First-principles data

RPBE+D3 run on tetragonal S2Sn (space group I-42d, tetragonal), (110) face, film thickness 5.7 Å finished: valence band maximum below the vacuum level = 5.77 eV; vs measured: S2Sn (P-3m1): ionisation energy = 6.54 eV
HSE06+D3(BJ) run on orthorhombic ordered Sn0.5Ge0.5N (space group Ima2, orthorhombic), (010) face, film thickness 7.7 Å finished: valence band maximum below the vacuum level = 5.08 eV
PBEsol run on Cd2AsBr (space group P3m1), (11-20) surface, 8.9 Å film finished: valence band maximum below the vacuum level = 5.18 eV
LDA run on rhombohedral HfSe6Zr2 (space group R-3, rhombohedral), atomically thin sheet, 1L finished: valence band maximum below the vacuum level = 5.74 eV